Simulation summary

Compound; Space group; System; expt.; Method; Bulk modulus [GPa]
Ti2WNbRu4; Pmmm; -; -; PET-MAD-S 1.6 (machine-learned potential); 194
VNbCN; P3m1; -; -; PET-OMAD-S (machine-learned potential); 291
ordered Sn0.0625Ge0.0625Si0.875; P-4m2; -; -; GFN1-xTB (tight binding); 82
4H diamond (C); P63/mmc; -; C (diamond, Fd-3m): bulk modulus = 443 GPa (298 K); PET-OMAD-S (machine-learned potential); 427
ordered In0.75Ga0.25Te; P3m1; -; -; r²SCAN+D3(BJ); 23
BaSnO3; Pm-3m; lattice parameters set to BaPbO3 values; unstrained BaSnO3 (Pm-3m): bulk modulus = 145.87 GPa (ceramic, 298 K, 95% dense, derived from measured E and G); MACE-MPA-0 (machine-learned potential); 64
W2CrO9; Cmmm; -; -; PBE; 168
InGa5P2As4; Pm; -; -; PET-OMAD-S (machine-learned potential); 66